- strontium zinc tungstate [I4/m, tetragonal], holes: HSE06 + spin-orbit coupling maximum PF/τ at 300 K 37 ×10¹⁰ W/(m K² s), maximum PF/τ at 600 K 64 ×10¹⁰ W/(m K² s), maximum PF/τ at 900 K 73 ×10¹⁰ W/(m K² s)
- ZnSnSbAs [Cc], Mn on Sn's site, in the growth that favours it most: r2SCAN+rVV10 with HSE06 band edges (remark: further charges may be stable) ΔHf (EF = E_VBM + Eg/2) 0.93 eV
- rhodium(III) sulfide [R-3c, rhombohedral]: r²SCAN effective mass of the hole polaron 0.80 m₀
- BaAuGa [P-6m2, hexagonal]: r²SCAN Vzz at the Ba nucleus -7.98 ×10²¹ V/m², EFG asymmetry parameter η at the Ba site 0.23, absolute value of the nuclear quadrupole coupling constant of barium 45.5 MHz, highest Ba NQR frequency 23.0 MHz, Vzz at the Au nucleus 38.8 ×10²¹ V/m², EFG asymmetry parameter η at the Au site 0.04
- GaAlO₃ [Pna2₁, orthorhombic], interstitial Al (Alᵢ), at the allowed chemical potentials that minimize its formation energy: r2SCAN with HSE06 band edges (remark: further charges may be stable) ΔHf (EF = E_VBM + Eg/2) 0.98 eV
- ThGa₂ [P6/mmm, hexagonal], negative charge carriers (e⁻): HSE06 + spin-orbit coupling maximum PF/τ at 300 K 23 ×10¹⁰ W/(m K² s), maximum PF/τ at 600 K 71 ×10¹⁰ W/(m K² s), maximum PF/τ at 900 K 130 ×10¹⁰ W/(m K² s)
- cubic PbSe(110)/cubic La₂Zr₂O₇(110) heterojunction: r2SCAN+rVV10 with HSE06 band edges (remark: this method missed its lab check) conduction band step from the substrate to the film -2.78 eV
- Fe₂Rh₄GaAl [P4/mmm, tetragonal]: r²SCAN lowest plasmon energy 17.67 eV, hyperbolic bandwidth 0.00 eV
- Sr₈Cu₃In₄N₅ [Immm, orthorhombic], negative charge carriers (e⁻): r2SCAN + spin-orbit coupling (remark: The undoped crystal's own electrons and holes change the coefficient by 10 μV/K or more up to 10²¹ per cm³ at 300 K, up to 10²¹ at 600 K and up to 10²¹ at 900 K, and the second set's often at heavier doping and lower temperature too. Those values, of which some even have their sign reversed, hang on the overlap, and on giving electrons and holes the same relaxation time. r2SCAN can close a real gap) S at carrier concentration 1e+18 cm⁻³ and T = 900 K 8 μV/K, S at carrier concentration 1e+19 cm⁻³ and T = 900 K 8 μV/K, S at carrier concentration 1e+20 cm⁻³ and T = 900 K 7 μV/K
- orthorhombic BaPd(010)/trigonal CaMg₂Bi₂(10-11) interface: r2SCAN+rVV10 with HSE06 band edges (remark: this method failed a lab check: a barrier's change between two metals on one substrate) hole Schottky barrier -0.02 eV
- MgHg2CdTe4 [I-42m]: r2SCAN+rVV10 Vzz at the Hg nucleus -0.66 ×10²¹ V/m², EFG asymmetry parameter η at the Hg site 0.00
- CrCo [Pm-3m]: r²SCAN intraband plasma frequency 5.53 eV, Fermi velocity vF (rms) 4.72 ×10⁵ m/s, product of electrical resistivity ρ and carrier mean free path λ 8.02 ×10⁻¹⁶ Ω m², transport spin polarization Pt 77 %
- CsEu₂Cl₅ [I4/mcm, tetragonal]: r2SCAN+U Curie-Weiss temperature θCW 9.3 K
- Mg₄AuSn [Pnma, orthorhombic]: r²SCAN Vzz at the Au nucleus 19.7 ×10²¹ V/m², EFG asymmetry parameter η at the Au site 0.24, absolute value of the nuclear quadrupole coupling constant of gold 261 MHz, highest Au NQR frequency 132 MHz
- Ca5Si2O8(CO3) [P21/c], O vacancy, site 4e at 0.03 0.15 0.62: r2SCAN with HSE06 band edges (remark: further charges may be stable) no-phonon line energy for hole trapping by the defect in charge state +1 3.27 eV
- Ag(111) on TiO2(110) (rutile structure): r2SCAN+rVV10 (remark: this method failed a lab check: a work of adhesion's change between two substrates) ideal work of separation 0.69 J/m^2, work of adhesion Wad (at most 2γ_metal) 0.69 J/m^2, equilibrium wetting angle θeq 116 deg
- Zn2Ti3O8 [P4332], electrons: HSE06 + spin-orbit coupling S at carrier concentration 1e+21 cm⁻³ and T = 900 K -85 μV/K
- ZrVIr [Imma, orthorhombic], 193Ir Mössbauer parameters: r²SCAN Mössbauer quadrupole splitting of iridium -1.75 mm/s, Vzz at the Ir nucleus -10.6 ×10²¹ V/m², EFG asymmetry parameter η at the Ir site 0.66
- AgRu2(P2O7)2 [P-1], at 300 K: r²SCAN a-axis lattice thermal conductivity 2.3 W/m·K, κL along b 1.7 W/m·K
- Rb3MnCl5 [I4/mcm]: r2SCAN + spin-orbit coupling orbital moment per Mn atom (M ∥ c) 0.004 μ_B, local orbital moment on Mn for spin quantisation along the a axis 0.005 μ_B
- rock-salt calcium oxide, Li-for-Ca substitution (Li_Ca): DD-RSH-CAM (remark: further charges may be stable) trap level Et − Ev (+/0) 1.49 eV, trap depth Ec − Et (+/0) 5.58 eV
- VCu2 [P6/mmm]: r²SCAN (remark: The state that began with all its spins parallel has lost its moments, and lies 60 meV per spin above this order in r2SCAN, which is far less than parallel spins do in the model. So its spins don't follow the model, and none of these values can be relied on) antiferromagnetic ordering temperature 588 K, spin-wave velocity along the fastest direction 300 km s⁻¹, magnon velocity (minimum) 84 km s⁻¹
- SrIrF6 [R-3], 193Ir Mössbauer spectrum: r²SCAN Mössbauer quadrupole splitting of iridium 7.12 mm/s, Vzz at the Ir nucleus 46.2 ×10²¹ V/m², EFG asymmetry parameter η at the Ir site 0.00
- Sb₂SiTe₄ [R-3m, rhombohedral], negative charge carriers (e⁻): r2SCAN + spin-orbit coupling (remark: The undoped crystal's own electrons and holes change the coefficient by 10 μV/K or more up to 10¹⁹ per cm³ at 300 K, up to 10²⁰ at 600 K and up to 10²⁰ at 900 K, and the second set's often at heavier doping and lower temperature too. Those values, of which some even have their sign reversed, hang on the gap, and on giving electrons and holes the same relaxation time. r2SCAN usually makes a gap too narrow. HSE06 gives these bands a gap of 0.13 eV) maximum PF/τ at 600 K 97 ×10¹⁰ W/(m K² s)
- ordered Ba₀.₅Sr₀.₅O [R-3m, rhombohedral], interstitial Sr (Srᵢ), at the allowed chemical potentials that minimize its formation energy: r2SCAN with HSE06 band edges (remark: further charges may be stable) ΔHf (EF = E_VBM + Eg/2) 1.31 eV
- Th2Se5 [Pbcn], on the r2SCAN structure: G0W0@r2SCAN calculated Eg (direct) 1.47 eV
- monoclinic rubidium tantalate, Hf-for-Ta substitution (Hf_Ta), Wyck. 4h, x/a = 0, y/b = 0.19, z/c = 0.5, allowed chemical potentials that minimize the defect's E_f: r2SCAN with HSE06 band edges E_f(q = 0, EF = E_VBM) 1.47 eV, E_f(q = -1, EF = E_VBM) 2.64 eV
- barium zirconate [R-3c, rhombohedral], antisite Ba on the Zr sublattice (Ba_Zr), at the allowed chemical potentials that minimize its formation energy: r2SCAN with HSE06 band edges ΔHf (EF = E_VBM + Eg/2) 2.55 eV
- GdYCu₂O₂Te₂ [P4mm, tetragonal]: r2SCAN + spin-orbit coupling magnetocrystalline anisotropy energy per unit volume 0.14 MJ/m³, E_MAE 0.13 meV per magnetic atom
- Hf₃IrPd₂Al₃ [P-62m, hexagonal]: r²SCAN absolute value of the nuclear quadrupole coupling constant of aluminum 0.276 MHz, highest Al NQR frequency 0.076 MHz
- AuTeBr [P21/c]: r2SCAN+rVV10 Vzz at the Au nucleus 18.2 ×10²¹ V/m², EFG asymmetry parameter η at the Au site 0.29, absolute value of the nuclear quadrupole coupling constant of gold 241 MHz, highest Au NQR frequency 122 MHz
- lithium tartrate [C222₁, orthorhombic]: r2SCAN+rVV10 vibrational Helmholtz energy A_vib at 1000 K -7 meV/atom